DFT results

MnGa2S3Te [P1, no. 1] | SOGGA | maximum local spin moment: 4.213 μ_B
CoCu [R-3m, no. 166], (10-11) face, 8.5 Å film | DFT-HSE06 | maximum local spin moment: 2.068 μ_B
HfMoO4 [Cmmm], (100) surface, 13.4 Å film | DFT-HSE06 | maximum local spin moment: 1.272 μ_B
Tl2MnSnBr6 [R-3, no. 148] | PBEsol+SOC | maximum local spin moment: 4.316 μ_B | max. abs. orbital moment on a single atom: 0.015 μ_B
Ti2CO, slab model of the (110) surface, about 8 Å thick, with V for the outermost Ti | DFT-HSE06 (remark: doubtful: the result may owe much to the strain of another method's geometry) | maximum local spin moment: 1.632 μ_B
beta-RbCrCl3 [C2/m, no. 12], (100) face, 6.0 Å film | SOGGA (remark: not the ground state) | maximum local spin moment: 3.631 μ_B
CmO2 [Fm-3m, no. 225], (111) face, 9.3 Å film | DFT-PBEsol | maximum local spin moment: 5.756 μ_B
TmSeO3Cl [Pnma], (010) surface, 6.9 Å film | TM | maximum local spin moment: 1.863 μ_B
Cs2NaCrF6 [Fm-3m, no. 225], (110) face, 9.2 Å film | DFT-PBEsol | maximum local spin moment: 2.502 μ_B
CoBr2 [P-3m1], sheet, 1 layer | mTASK | maximum local spin moment: 2.733 μ_B
InCrO3 [Pnma, no. 62], (001) face, 7.7 Å film | DFT-PBEsol (remark: not the ground state) | maximum local spin moment: 2.414 μ_B
TiCr2Te6 [C2/m, no. 12] | HISS | maximum local spin moment: 3.430 μ_B